First-principles data

compound  case  functional  remark  log10 of the uptake rate on TiN(100) over that on Al2O3 (150 °C)
bare TiN(100) versus amorphous Al2O3 with 7.2 OH per nm²  initial uptake of tetrakis(dimethylamido)molybdenum after the inhibitor (dimethylamino)trimethylsilane (100 Pa; a full layer wherever it stays), precursor at 10 Pa  transition-state theory on optB88-vdW//r²SCAN+rVV10 (no better than guessing on published processes)  r2SCAN+rVV10 missed its lab check on sticking probabilities; first steps on ideal surfaces, not a film's selectivity; one patch of a glass that a learned potential made; the slab has a lower form; this approach missed its lab check on selectivity  27.3